In0.5625Al0.1875Ga0.25As–In0.25Al0.75As0.875Sb0.125 heterointerface, (001) orientation, at the in-plane lattice constant of InP by HSE06 with spin–orbit coupling => barrier height for electrons going from In0.5625Al0.1875Ga0.25As to In0.25Al0.75As0.875Sb0.125 0.681 eV, barrier height for holes going from In0.5625Al0.1875Ga0.25As to In0.25Al0.75As0.875Sb0.125 0.0930 eV, theoretical energy gap of In0.5625Al0.1875Ga0.25As 0.882 eV, theoretical energy gap of In0.25Al0.75As0.875Sb0.125 1.66 eV
GaAs0.0625Sb0.9375/AlAs0.5Sb0.5 on GaSb(001) by HSE06 with spin–orbit coupling => barrier height for electrons going from GaAs0.0625Sb0.9375 to AlAs0.5Sb0.5 0.221 eV, barrier height for holes going from GaAs0.0625Sb0.9375 to AlAs0.5Sb0.5 0.599 eV, theoretical energy gap of GaAs0.0625Sb0.9375 0.500 eV, theoretical energy gap of AlAs0.5Sb0.5 1.32 eV
Hg0.6875Cd0.3125Te/Zn0.5Cd0.5Te on CdTe(001) by HSE06 with spin–orbit coupling => barrier height for electrons going from Hg0.6875Cd0.3125Te to Zn0.5Cd0.5Te 0.986 eV, barrier height for holes going from Hg0.6875Cd0.3125Te to Zn0.5Cd0.5Te 0.246 eV, theoretical energy gap of Hg0.6875Cd0.3125Te 0.105 eV, theoretical energy gap of Zn0.5Cd0.5Te 1.34 eV
GaAs–AlAs heterointerface, (110) orientation, at the in-plane lattice constant of In0.432Ga0.568As by HSE06 with spin–orbit coupling => barrier height for electrons going from GaAs to AlAs 0.633 eV, barrier height for holes going from GaAs to AlAs 0.553 eV, theoretical energy gap of GaAs 0.664 eV, theoretical energy gap of AlAs 1.85 eV [observed: the interface of GaAs with AlAs: conduction band offset 0.29 eV (AlAs's edge is the higher, 300 K), valence band offset 0.44 eV (in size, photoemission)]
ZnS1−xTex (x = 0.6875)–ZnxMg1−xSe (x = 0.9375) heterointerface, (001) orientation, at the in-plane lattice constant of GaAs by HSE06 with spin–orbit coupling => barrier height for electrons going from ZnS0.3125Te0.6875 to Zn0.9375Mg0.0625Se -0.282 eV, barrier height for holes going from ZnS0.3125Te0.6875 to Zn0.9375Mg0.0625Se 0.968 eV, theoretical energy gap of ZnS0.3125Te0.6875 1.68 eV, theoretical energy gap of Zn0.9375Mg0.0625Se 2.37 eV
InAs1−xSbx (x = 0.125)–InxAl1−xAs (x = 0.5) heterointerface, (001) orientation, at the in-plane lattice constant of InAs by HSE06 with spin–orbit coupling => barrier height for electrons going from InAs0.875Sb0.125 to In0.5Al0.5As 0.610 eV, barrier height for holes going from InAs0.875Sb0.125 to In0.5Al0.5As 0.281 eV, theoretical energy gap of InAs0.875Sb0.125 0.136 eV, theoretical energy gap of In0.5Al0.5As 1.03 eV
In0.3125Ga0.6875As0.125Sb0.875–AlAs1−xSbx (x = 0.875) heterointerface, (001) orientation, at the in-plane lattice constant of GaSb by HSE06 with spin–orbit coupling => barrier height for electrons going from In0.3125Ga0.6875As0.125Sb0.875 to AlAs0.125Sb0.875 0.680 eV, barrier height for holes going from In0.3125Ga0.6875As0.125Sb0.875 to AlAs0.125Sb0.875 0.495 eV, theoretical energy gap of In0.3125Ga0.6875As0.125Sb0.875 0.333 eV, theoretical energy gap of AlAs0.125Sb0.875 1.51 eV
GaAs0.9375P0.0625/In0.125Al0.875P on GaAs(001) by HSE06 with spin–orbit coupling => barrier height for electrons going from GaAs0.9375P0.0625 to In0.125Al0.875P -0.231 eV, barrier height for holes going from GaAs0.9375P0.0625 to In0.125Al0.875P 0.826 eV, theoretical energy gap of GaAs0.9375P0.0625 1.35 eV, theoretical energy gap of In0.125Al0.875P 1.95 eV
AlxGa1−xAs (x = 0.125)–InxAl1−xP (x = 0.4375) heterointerface, (001) orientation, at the in-plane lattice constant of GaAs by HSE06 with spin–orbit coupling => barrier height for electrons going from Al0.125Ga0.875As to In0.4375Al0.5625P -0.00465 eV, barrier height for holes going from Al0.125Ga0.875As to In0.4375Al0.5625P 0.742 eV, theoretical energy gap of Al0.125Ga0.875As 1.44 eV, theoretical energy gap of In0.4375Al0.5625P 2.18 eV
InxAl1−xAs (x = 0.5)–In0.6875Ga0.3125As0.1875Sb0.8125 heterointerface, (110) orientation, at the in-plane lattice constant of InAs by HSE06 with spin–orbit coupling => barrier height for electrons going from In0.5Al0.5As to In0.6875Ga0.3125As0.1875Sb0.8125 0.223 eV, barrier height for holes going from In0.5Al0.5As to In0.6875Ga0.3125As0.1875Sb0.8125 -0.838 eV, theoretical energy gap of In0.5Al0.5As 0.816 eV
ZnxCd1−xSe (x = 0.625)–MgS1−xTex (x = 0.25) heterointerface, (001) orientation, at the in-plane lattice constant of Zn0.625Cd0.375Se by HSE06 with spin–orbit coupling => barrier height for electrons going from Zn0.625Cd0.375Se to MgS0.75Te0.25 0.913 eV, barrier height for holes going from Zn0.625Cd0.375Se to MgS0.75Te0.25 0.337 eV, theoretical energy gap of Zn0.625Cd0.375Se 1.85 eV, theoretical energy gap of MgS0.75Te0.25 3.10 eV
Si1−xGex (x = 0.5)–Si heterointerface, (001) orientation, at the in-plane lattice constant of Si by HSE06 with spin–orbit coupling => barrier height for electrons going from Si0.5Ge0.5 to Si -0.180 eV, barrier height for holes going from Si0.5Ge0.5 to Si 0.522 eV, theoretical energy gap of Si0.5Ge0.5 0.781 eV, theoretical energy gap of Si 1.12 eV [observed: the interface of Si with Si0.5Ge0.5: conduction band offset 60 meV (in size, film, 298 K, superlattice layers thicker than critical thickness, approximate, I-V transport), valence band offset 240 meV (Si0.5Ge0.5's edge is the higher, film, strained, on Si0.75Ge0.25 buffer, error 60 meV, in situ x-ray photoemission)]
Si0.5Ge0.5/Si0.9375Ge0.0625 on Si(001) by HSE06 with spin–orbit coupling => barrier height for electrons going from Si0.5Ge0.5 to Si0.9375Ge0.0625 -0.164 eV, barrier height for holes going from Si0.5Ge0.5 to Si0.9375Ge0.0625 0.456 eV, theoretical energy gap of Si0.5Ge0.5 0.781 eV, theoretical energy gap of Si0.9375Ge0.0625 1.07 eV
InAs1−xSbx (x = 0.125)–AlxGa1−xSb (x = 0.625) heterointerface, (001) orientation, at the in-plane lattice constant of GaSb by HSE06 with spin–orbit coupling => barrier height for electrons going from InAs0.875Sb0.125 to Al0.625Ga0.375Sb 1.37 eV, barrier height for holes going from InAs0.875Sb0.125 to Al0.625Ga0.375Sb -0.207 eV, theoretical energy gap of InAs0.875Sb0.125 0.135 eV, theoretical energy gap of Al0.625Ga0.375Sb 1.30 eV
In0.1875Al0.6875Ga0.125N–AlN heterointerface, (0001) orientation, at the in-plane lattice constant of AlN by HSE06 with spin–orbit coupling => barrier height for electrons going from In0.1875Al0.6875Ga0.125N to AlN 1.30 eV, theoretical energy gap of In0.1875Al0.6875Ga0.125N 3.83 eV, theoretical energy gap of AlN 5.64 eV
GaAs1−xSbx (x = 0.5625)–InxAl1−xAs (x = 0.25) heterointerface, (001) orientation, at the in-plane lattice constant of In0.25Ga0.75As by HSE06 with spin–orbit coupling => barrier height for electrons going from GaAs0.4375Sb0.5625 to In0.25Al0.75As 0.159 eV, barrier height for holes going from GaAs0.4375Sb0.5625 to In0.25Al0.75As 1.01 eV, theoretical energy gap of GaAs0.4375Sb0.5625 0.766 eV, theoretical energy gap of In0.25Al0.75As 1.93 eV
Hg0.6875Zn0.3125Se0.25Te0.75–Hg0.375Cd0.625Se0.625Te0.375 heterointerface, (001) orientation, at the in-plane lattice constant of CdTe by HSE06 with spin–orbit coupling (remark: a layer has next to no gap) => barrier height for electrons going from Hg0.6875Zn0.3125Se0.25Te0.75 to Hg0.375Cd0.625Se0.625Te0.375 0.0378 eV, barrier height for holes going from Hg0.6875Zn0.3125Se0.25Te0.75 to Hg0.375Cd0.625Se0.625Te0.375 0.306 eV, theoretical energy gap of Hg0.6875Zn0.3125Se0.25Te0.75 0.0489 eV, theoretical energy gap of Hg0.375Cd0.625Se0.625Te0.375 0.393 eV
ZnxCd1−xSe (x = 0.4375)–Cd0.6875Mg0.3125S0.875Se0.125 heterointerface, (001) orientation, at the in-plane lattice constant of InP by HSE06 with spin–orbit coupling => barrier height for electrons going from Zn0.4375Cd0.5625Se to Cd0.6875Mg0.3125S0.875Se0.125 0.190 eV, barrier height for holes going from Zn0.4375Cd0.5625Se to Cd0.6875Mg0.3125S0.875Se0.125 0.641 eV, theoretical energy gap of Zn0.4375Cd0.5625Se 1.68 eV, theoretical energy gap of Cd0.6875Mg0.3125S0.875Se0.125 2.52 eV
InxGa1−xSb (x = 0.4375)–In0.3125Al0.375Ga0.3125Sb heterointerface, (001) orientation, at the in-plane lattice constant of In0.125Al0.875Sb by HSE06 with spin–orbit coupling => barrier height for electrons going from In0.4375Ga0.5625Sb to In0.3125Al0.375Ga0.3125Sb 0.396 eV, barrier height for holes going from In0.4375Ga0.5625Sb to In0.3125Al0.375Ga0.3125Sb 0.196 eV, theoretical energy gap of In0.4375Ga0.5625Sb 0.279 eV, theoretical energy gap of In0.3125Al0.375Ga0.3125Sb 0.872 eV
β-In0.25Ga1.75O3/β-Ga2O3 on β-Ga2O3(010) by a dielectric-dependent hybrid with spin–orbit coupling => barrier height for electrons going from β-In0.25Ga1.75O3 to β-Ga2O3 0.237 eV, theoretical energy gap of β-In0.25Ga1.75O3 4.85 eV, theoretical energy gap of β-Ga2O3 5.04 eV
CaSnO3/AgNbO3 on Sr0.5Ca0.5HfO3(001) by a dielectric-dependent hybrid with spin–orbit coupling (remark: this method failed a lab check: barrier for electrons) => barrier height for electrons going from CaSnO3 to AgNbO3 -0.903 eV
InxAl1−xAs (x = 0.75)–In0.25Al0.75As0.25Sb0.75 heterointerface, (001) orientation, at the in-plane lattice constant of In0.875Al0.125As by HSE06 with spin–orbit coupling => barrier height for electrons going from In0.75Al0.25As to In0.25Al0.75As0.25Sb0.75 1.02 eV, barrier height for holes going from In0.75Al0.25As to In0.25Al0.75As0.25Sb0.75 -0.386 eV, theoretical energy gap of In0.75Al0.25As 0.766 eV, theoretical energy gap of In0.25Al0.75As0.25Sb0.75 1.40 eV
InxGa1−xAs (x = 0.3125)–GaAs1−xSbx (x = 0.25) heterointerface, (001) orientation, at the in-plane lattice constant of In0.25Al0.75As by HSE06 with spin–orbit coupling => barrier height for electrons going from In0.3125Ga0.6875As to GaAs0.75Sb0.25 0.277 eV, barrier height for holes going from In0.3125Ga0.6875As to GaAs0.75Sb0.25 -0.229 eV, theoretical energy gap of In0.3125Ga0.6875As 0.801 eV, theoretical energy gap of GaAs0.75Sb0.25 0.849 eV
In0.25Ga0.75As/In0.25Al0.6875Ga0.0625As on In0.25Ga0.75As(001) by HSE06 with spin–orbit coupling => barrier height for electrons going from In0.25Ga0.75As to In0.25Al0.6875Ga0.0625As 0.669 eV, barrier height for holes going from In0.25Ga0.75As to In0.25Al0.6875Ga0.0625As 0.373 eV, theoretical energy gap of In0.25Ga0.75As 0.883 eV, theoretical energy gap of In0.25Al0.6875Ga0.0625As 1.92 eV
ZnxCd1−xSe (x = 0.3125)–ZnxMg1−xSe (x = 0.125) heterointerface, (001) orientation, at the in-plane lattice constant of Zn0.375Cd0.625Se by HSE06 with spin–orbit coupling => barrier height for electrons going from Zn0.3125Cd0.6875Se to Zn0.125Mg0.875Se 0.943 eV, barrier height for holes going from Zn0.3125Cd0.6875Se to Zn0.125Mg0.875Se 0.748 eV, theoretical energy gap of Zn0.3125Cd0.6875Se 1.57 eV, theoretical energy gap of Zn0.125Mg0.875Se 3.26 eV
InxGa1−xN (x = 0.125)–InxAl1−xN (x = 0.375) heterointerface, (0001) orientation, at the in-plane lattice constant of In0.125Ga0.875N by HSE06 with spin–orbit coupling => barrier height for electrons going from In0.125Ga0.875N to In0.375Al0.625N 0.0207 eV, theoretical energy gap of In0.125Ga0.875N 2.69 eV, theoretical energy gap of In0.375Al0.625N 2.84 eV
GaN–AlN heterointerface, (10−10) orientation, at the in-plane lattice constant of Al0.6875Ga0.3125N by HSE06 with spin–orbit coupling => barrier height for electrons going from GaN to AlN 1.21 eV, theoretical energy gap of GaN 3.41 eV, theoretical energy gap of AlN 5.55 eV [observed: the interface of GaN with AlN: conduction band offset 2.1 eV (AlN's edge is the higher)]
β-(AlxGa1−x)2O3 (x = 0.125)–β-AlGaO3 heterointerface, (001) orientation, at the in-plane lattice constant of β-Al0.75In0.25GaO3 by a dielectric-dependent hybrid with spin–orbit coupling => barrier height for electrons going from β-Al0.25Ga1.75O3 to β-AlGaO3 0.719 eV, theoretical energy gap of β-Al0.25Ga1.75O3 5.23 eV, theoretical energy gap of β-AlGaO3 6.04 eV
SrZrxTi1−xO3 (x = 0.25)–LaxY1−xScO3 (x = 0.5) heterointerface, (001) orientation, at the in-plane lattice constant of SrZr0.25Ti0.75O3 by a dielectric-dependent hybrid with spin–orbit coupling (remark: this method failed a lab check: barrier for electrons) => barrier height for electrons going from SrZr0.25Ti0.75O3 to La0.5Y0.5ScO3 2.61 eV
GaAs0.25Sb0.75/In0.75Al0.25As on GaAs0.25Sb0.75(001) by HSE06 with spin–orbit coupling => barrier height for electrons going from GaAs0.25Sb0.75 to In0.75Al0.25As -0.360 eV, barrier height for holes going from GaAs0.25Sb0.75 to In0.75Al0.25As 0.619 eV, theoretical energy gap of GaAs0.25Sb0.75 0.570 eV, theoretical energy gap of In0.75Al0.25As 0.829 eV
InxGa1−xAs (x = 0.6875)–Al0.9375Ga0.0625As0.375Sb0.625 heterointerface, (001) orientation, at the in-plane lattice constant of In0.75Al0.25As by HSE06 with spin–orbit coupling => barrier height for electrons going from In0.6875Ga0.3125As to Al0.9375Ga0.0625As0.375Sb0.625 1.11 eV, barrier height for holes going from In0.6875Ga0.3125As to Al0.9375Ga0.0625As0.375Sb0.625 -0.0474 eV, theoretical energy gap of In0.6875Ga0.3125As 0.405 eV, theoretical energy gap of Al0.9375Ga0.0625As0.375Sb0.625 1.47 eV
Ge1−xSnx (x = 0.0625)–GaAs1−xSbx (x = 0.3125) heterointerface, (110) orientation, at the in-plane lattice constant of GaAs by HSE06 with spin–orbit coupling (remark: this method failed a lab check: barrier for electrons) => barrier height for electrons going from Ge0.9375Sn0.0625 to GaAs0.6875Sb0.3125 0.197 eV